First-principles data

Compound; Case; Functional; Computed thin-slab band gap with surface states for the starting surface [eV]; Position of the slab's highest filled level on the vacuum scale prior to the reaction step [eV]; Energy of the slab's lowest unoccupied state relative to the vacuum level before reaction [eV]; Computed E_gap (thin slab, incl. surface states, TS) [eV]; Computed E_LUMO − E_HOMO of the thin slab after the step (surface states counted, any volatile product removed) [eV]; Slab HOMO energy vs. vacuum after reaction (any gas-phase product removed) [eV]
α-cristobalite SiO2(101) with 4.9 single silanols per nm²; "reaction O-ZrI3* + NH3 → O-ZrI2(NH2)* + HI (co-reactant's ligand exchange; following O-H* + ZrI4 → O-ZrI3* + HI; the grafted Zr is bonded to one O and one OH of the surface), 1.63 nm² cell"; HSE06-D3(BJ)//r2SCAN+rVV10; 3.68; -7.29; -3.61; 3.91; 4.23; -7.33